Crystal; System; Functional; Remark; Result
native copper oxide modeled as Cu₂O(100) with 5.6 bridging OH nm⁻²; reaction O-H* + RuO4 → O* and (RuO4·H)*, 1.43 nm² cell; rev-vdW-DF2//r2SCAN+rVV10; "not checked against measurements; its electronic state is in doubt"; reaction energy (from the separated reactants to the adsorbed products) -0.84 eV
dissociation of Al(CH₃CH(CH₂)CH₃)2F* into Al(CH₃CH(CH₂)CH₃)F* and CH₃CH(CH₂)CH₃* on Al-terminated γ-TiAl(110); -; RPBE//rev-vdW-DF2; this method puts whole depositions too far uphill; reaction energy (each species adsorbed separately) -0.27 eV
formation of MoNCl₃* and H* from Mo(NH)Cl₃* on the Mo/N-terminated β-Mo₂N(001) slab; -; optB88-vdW//rev-vdW-DF2; "this method puts whole depositions too far uphill; the program warned about an electronic state"; reaction energy (each species adsorbed separately) -0.05 eV
bare ruthenium(0001); "reaction Hf(MeCp)2Me(OMe) → C14H19HfO* + H* (by C-H scission; Hf(MeCp)2Me(OMe) = methoxo(methyl)bis(methylcyclopentadienyl)hafnium) at a full inhibitor layer of aniline (bound by aniline → C6H6N* + ½ H2; 1.9 per nm²), less one molecule per cell,, 1.57 nm² cell"; rev-vdW-DF2//r2SCAN+rVV10; "not checked against measurements; other bonds change too"; reaction energy (from the separated reactants to the adsorbed products) -1.93 eV
loss of SiCl₂ from cyclo[C(CH₂CH₃)(SiCl₂)CHCHCHCH](a) to give EtCp(a) + SiCl₂(a) on CoSi₂ (Si-terminated (111) surface); -; rev-vdW-DF2; not checked against measurements; reaction energy (each species adsorbed separately) -0.21 eV
reaction SiBr* + H* → HBr* + Si* on Mo(321); -; rev-vdW-DF2; not checked against measurements; reaction energy (each species adsorbed separately) 0.54 eV
TiI₄* + SiH₃* → TiI₃* + SiH₃I* on C54-TiSi₂(111) (Si termination); -; RPBE//rev-vdW-DF2; "this method puts whole depositions too far uphill; a pose with a barely broken bond is lower"; reaction energy (each species adsorbed separately) -0.14 eV
loss of one H atom from adsorbed (CH₃)₃CNH₂ to the surface, forming (CH₃)₃CNH* and H*, on Si-terminated Mo₃Si(110); -; RPBE//rev-vdW-DF2; not checked against measurements; reaction energy (each species adsorbed separately) 0.28 eV
CF₃* → CF₂* + F* on Rh(211); -; rev-vdW-DF2; not checked against measurements; reaction energy (each species adsorbed separately) -0.81 eV
reaction CoO(tmeda)* → Co(tmeda)* + O* on Co(0001); tmeda: tetramethylethylenediamine; r2SCAN+rVV10//rev-vdW-DF2; this method puts whole depositions too far uphill; reaction energy (each species adsorbed separately) 0.23 eV
bare Cu(111); "reaction [C8H20NSi]* + Hf(NMe2)4 → NMe2* + [C8H20NSi]Hf(NMe2)3* (Hf(NMe2)4 = tetrakis(dimethylamido)hafnium) at a full inhibitor layer of butyl(dimethylamino)dimethylsilane (bound by SiMe2(nBu)(NMe2) → SiC8H20N* + ½ H2; 1.3 per nm²), 1.48 nm² cell"; r2SCAN+rVV10; not checked against measurements; reaction energy (from the separated reactants to the adsorbed products) 0.23 eV
bare tungsten(110); "reaction HfCp(NMe2)3 → C11H22HfN3* + H* (by C-H scission; HfCp(NMe2)3 = (cyclopentadienyl)tris(dimethylamido)hafnium) at a full inhibitor layer of butyl(dimethylamino)dimethylsilane (bound by SiMe2(nBu)(NMe2) → SiC8H20N* + ½ H2; 2.0 per nm²), less one molecule per cell,, 1.48 nm² cell"; rev-vdW-DF2//r2SCAN+rVV10; not checked against measurements; reaction energy (from the separated reactants to the adsorbed products) -1.79 eV
process Ti(NH)F₂(a) → Ti(HF)NF(a) at the N/Ti-terminated TiN(100) surface; -; RPBE//rev-vdW-DF2; this method puts whole depositions too far uphill; reaction energy (each species adsorbed separately) 2.63 eV
Cl-covered Si₀.₅Ge₀.₅(100)-(2×1) in which both atoms of every dimer carry one Cl each; reaction Cl* + SiH4 → H* + SiH3Cl, 1.22 nm² cell; ωB97M-V//r2SCAN+rVV10; "not checked against measurements; one random arrangement of the alloy"; "reaction energy (from the separated reactants to the adsorbed products) -0.39 eV; reaction energy (from the separated reactants to the separated products) -0.27 eV"
RhCl(CO)₂_ad → Rh(CO)₂_ad + Cl_ad on RhSi(011) (MnP-type, Si-terminated, axes b < a < c); -; RPBE//rev-vdW-DF2; this method puts whole depositions too far uphill; reaction energy (each species adsorbed separately) -0.94 eV
reaction Co(tmeda)Cl2* → Co(CH3N(CH2)CH2CH2N(CH3)CH3)Cl2* + H* on Al/Co-terminated CoAl(110); tmeda: tetramethylethylenediamine; RPBE//rev-vdW-DF2; "this method puts whole depositions too far uphill; may include the slab's own magnetism"; reaction energy (each species adsorbed separately) -0.23 eV
reaction Ni(iPr-amd)2* → Ni(iPr-amd)* + iPr-amd* on Si-terminated NiSi2(111); iPr-amd: N,N'-diisopropylacetamidinate; optB88-vdW//rev-vdW-DF2; this method puts whole depositions too far uphill; reaction energy (each species adsorbed separately) -1.70 eV
otherwise H-covered Si(001)-2×1; "reaction C2H5* → H* + C2H4(g) (β-hydride elimination; the group's β H atom goes to the Si atom that bore the alkyl) at the two atoms of one dimer (Si-C2H5 and Si-H), 2.36 nm² cell"; ωB97M-V//r2SCAN+rVV10 with a CCSD(T) cluster correction; not checked against measurements; "reaction energy (to the separated products) 1.58 eV; reaction energy (to the adsorbed products, before desorption) 1.41 eV; desorption energy of the gaseous product 0.17 eV"
methylated amorphous SiO2 (a model of SiOCH), with 2.8 Si-CH3 and 1.4 OH per nm²; "reaction [C4H10O3P]* + Ru(chd)(CO)3 → [C4H10O3P]Ru(chd)(CO)2* + CO (Ru(chd)(CO)3 = tricarbonyl(1,3-cyclohexadiene)ruthenium) at a full inhibitor layer of butylphosphonic acid (bound by BuPO3H2 + OH* → PC4H10O3* + H2O; 0.7 per nm²), 1.45 nm² cell"; ωB97M-V//r2SCAN+rVV10; "not checked against measurements; one patch of a glass that a learned potential made; the slab may have a lower form"; "reaction energy (from the separated reactants to the adsorbed products) 0.54 eV; reaction energy (from the separated reactants to the separated products) 0.73 eV"
borosilicate glass with an atomic ratio B:Si = 4:15 (modeled as Si₃₀B₈O₇₂); reaction B-O + HF → B-F + H-O of one molecule with one B-O bond, at one 1.37 Å bond picked for a low transition state, with the attacked B bonded to 3 O, and the leaving O to 1 B and 1 Si at an angle of 124° to the bond; PBE0-D3(BJ) on r2SCAN+rVV10 geometries; "the same calculation in r2SCAN+rVV10 missed its lab check on reaction energies; the glass is a bond-switching model"; reaction energy (from the free gas and the empty glass, negative if favourable) -0.66 eV
surface step Ta(CH₃)₃Cl₂* + SiCl₃* → Ta(CH₃)₃Cl* + SiCl₄* on the silicon-terminated (10-12) face of TaSi₂; -; r2SCAN+rVV10//rev-vdW-DF2; this method puts whole depositions too far uphill; reaction energy (each species adsorbed separately) 0.84 eV
C₂H₅* → CH₃CH* + H* on Al/Ir-terminated IrAl(110); -; RPBE//rev-vdW-DF2; not checked against measurements; reaction energy (each species adsorbed separately) 0.00 eV
the reaction Nb(CH3O)* + H* → Nb* + CH3OH* on Si-terminated NbSi2(10-12); -; rev-vdW-DF2; "this method puts whole depositions too far uphill; the surface itself rearranges"; reaction energy (each species adsorbed separately) 1.84 eV
amorphous MoO₃ slab with a surface OH density of 4.1 per nm², modeling the native oxide on molybdenum; reaction OH* + aniline → NHPh* + H2O, 1.46 nm² cell; HSE06-D3(BJ)//r2SCAN+rVV10; "not checked against measurements; one patch of a glass that a learned potential made"; reaction energy (from the separated reactants to the separated products) -0.25 eV
the reaction SiOC(CH3)(CHC(CH3)(O))* → acac* + Si* on Ru/Si-terminated CsCl-type RuSi(110); acac: acetylacetonate; rev-vdW-DF2; not checked against measurements; reaction energy (each species adsorbed separately) 0.42 eV
a-Al₂O₃ with an OH site density of 7.2 sites/nm²; reaction EtI → I* + C2H5* (EtI = iodoethane), 1.11 nm² cell; ωB97M-V//r2SCAN+rVV10; "not checked against measurements; one patch of a glass that a learned potential made; other bonds change too; the slab has a lower form"; reaction energy (from the separated reactants to the adsorbed products, with the surface annealed) -0.39 eV
cyclo[CCH(O)CHCH₂CHCH](ads) + O(ads) → cyclo[CCH(O)CHCHCHCH](ads) + OH(ads) on Ir(211); -; r2SCAN+rVV10//rev-vdW-DF2; not checked against measurements; reaction energy (each species adsorbed separately) -0.06 eV
anatase TiO₂(001) with a terminal hydroxyl coverage of 4.7 OH/nm²; "reaction O-H* + O-Ti(NMe2)3* → (O)2Ti(NMe2)2* + HNMe2 (later ligand exchange; following O-H* + Ti(NMe2)4 → O-Ti(NMe2)3* + HNMe2; the grafted Ti is bonded to one O of the surface), 1.28 nm² cell"; r2SCAN+rVV10; not checked against measurements; reaction energy (to the separated products, at the best site found) -0.16 eV
H-loss step CH₃CH₂CH* → CH₃CH₂C* + H* on the ScSi(010) slab (Sc/Si-terminated, bulk cell edges c < a < b); -; optB88-vdW//rev-vdW-DF2; "not checked against measurements; the program warned about an electronic state"; reaction energy (each species adsorbed separately) -0.24 eV
Langmuir–Hinshelwood step Zn(C₂H₅)(a) + H(a) → Zn(a) + C₂H₆(a) on the (111) face of Ni; -; r2SCAN+rVV10//rev-vdW-DF2; this method puts whole depositions too far uphill; reaction energy (each species adsorbed separately) 0.06 eV
β-Si₃N₄(0001) (NH₂: 6.0 nm⁻², NH: 6.0 nm⁻²); "etch step (*N)2SnF2 + HCl(g) → (*N)SnClF2 + *NH (HCl breaking the Sn-N back bond; once the site has reacted with 1 HF; Sn in place of the reacting Si atom; the site also has a dative bond to *NH2), 1.50 nm² cell"; RPBE//r2SCAN+rVV10; not checked against measurements; reaction energy (from the separated reactants to the product) 0.06 eV
dissociation of Ta(NH)Cl* into TaNCl* and H* on N-terminated ε-TaN(10-11); -; RPBE//rev-vdW-DF2; this method puts whole depositions too far uphill; reaction energy (each species adsorbed separately) -0.52 eV